First-principles data

crystal; case; functional; remark; change from r2SCAN in the barrier to migrate 10 Å from its lowest site [eV]
interstitial K in amorphous Ta2O5; +1 charge state, average over supercells; RPA on r²SCAN's orbitals; "not checked against measurements; a learned potential made the glass; a lower path may be missing; from 1 of 3 cells"; 0.03
interstitial Li in amorphous La2Si2O7; +1 charge state, average over supercells; RPA on r²SCAN's orbitals; "not checked against measurements; a learned potential made the glass; from 1 of 2 cells"; 0.01
an extra K atom in amorphous Y2O3; charge +1, mean over cells; RPA on r²SCAN's orbitals; "not checked against measurements; a learned potential made the glass; from 1 of 2 cells"; 0.09
an extra Cu atom in amorphous CaMgSi2O6; charge +1, mean over cells; RPA on r²SCAN's orbitals; "not checked against measurements; a learned potential made the glass; from 1 of 2 cells"; -0.03
an extra K atom in amorphous TiSi2O6; charge +1, mean over cells; RPA on r²SCAN's orbitals; "not checked against measurements; a learned potential made the glass; from 1 of 2 cells"; -0.01
extra K atom in organosilicate glass (SiCOH) with one methyl group to each Si; +1 charge state, average over supercells; RPA on r²SCAN's orbitals; "not checked against measurements; the glass is a bond-switching model; from 1 of 3 cells"; 0.01
an extra K atom in amorphous AlN; charge +1, mean over cells; RPA on r²SCAN's orbitals; "not checked against measurements; a learned potential made the glass; a lower path may be missing; from 1 of 3 cells"; -0.07
extra Li atom in organosilicate glass (SiCOH) with one methyl group to each Si; +1 charge state, average over supercells; RPA on r²SCAN's orbitals; "not checked against measurements; the glass is a bond-switching model; from 1 of 3 cells"; 0.00